Computed values

Compound & Space group & Case & Theory & Result \\
\hline
rhombohedral ScGaAl$_{2}$O$_{6}$ & R3 & - & DFT (PBE) & a-axis length 5.088 Å; c-axis lattice parameter 13.53 Å \\
orthorhombic Fe$_{3}$Ni$_{5}$ & Amm2 & - & PET-OMat-S (machine-learned potential) & V/N 11 Å³/atom \\
BaLi2GeS4 & I-42m & (100) surface, 6.7 Å film & PET-OMAD-S (machine-learned potential) & surface formation energy 0.4 J m⁻² \\
hexagonal Al$_{2}$SeS & P$\bar{6}$m2 & iodine atom occupying a sulfur lattice site ($\mathrm{I_{S}}$), 1 out of 18 & PBE+D3(BJ) & a-axis length 3.649 Å; c-axis lattice parameter 16.10 Å; avg. dopant–NN distance (3 neighbors) 2.767 Å; change in average atomic volume 0.726 % \\